Simulation summary

With r2SCAN+rVV10, we obtain for initially bare Al(111), after adsorbing 14.5 N per nm² (0.83 nm² cell) (remark: a rebuilt layer, which a real surface needn't reach; from a provisional projection) a mean ICOHP of the intact back bonds to Al before the modification (lifted surface Al bonded to 3 N of the added atoms) of -2.22 eV and a mean ICOHP of the intact back bonds to Al after the modification (lifted surface Al bonded to 3 N of the added atoms) of -0.50 eV.